Formula & Space group & System & Method & Result \\
\hline
Sr$_2$Cu$_2$OSeF$_2$ & No. 99 & - & DFT-PBEsol & electron effective mass m* 0.27 mₑ \\
Au$_6$Zn$_8$Sn & No. 148 & neutral Sn interstitial, 30-atom simulation cell & DFT-HSE06 & electronic density of states near the Fermi level (within about 0.4 eV) 0.192 states/eV per atom \\
CoPt$_2$Ni & No. 166 & (11$\bar{2}$0)-oriented surface, 8.0 Å slab & DFT-r2SCAN & electronic density of states near the Fermi level (within about 0.2 eV) 0.936 states/eV per atom; spin polarization near the Fermi level -68.54 %; maximum local spin moment 2.226 Bohr magnetons \\
YCoIn$_5$ & No. 123 & neutral In-on-Y antisite, 28-atom cell, μ$_i$ = μ$_i$(pure element) & DFT-PBEsol & E$_f$ 3.14 eV \\